First-principles data

r2SCAN+rVV10 predicts that the band of the Si-O stretch of OH bonded to Si (mixed with the bend of OH bonded to Si; motion of the slab's own bonds; the lower in wavenumber of 2 such; 2 modes per cell) at the reacting site after the step Hf-O-H* + HfCl4 → Hf-O-HfCl3* + HCl (earlier: HfCl4 binds at O-H and loses Cl as HCl, then H2O replaces the grafted group's Cl with OH, releasing HCl (three times)) on α-cristobalite SiO2(101) with a single-silanol density of 4.9 nm⁻² (1.6 nm² cell) (remark: such values missed their lab check in r2SCAN+rVV10; the product may have lower forms) has a harmonic wavenumber of the lowest mode in the band of 900 cm⁻¹, a harmonic wavenumber of the highest mode in the band of 909 cm⁻¹, a harmonic vibrational frequency for an electric field normal to the surface of 900 cm⁻¹ and a harmonic wavenumber for an electric field parallel to the surface of 906 cm⁻¹.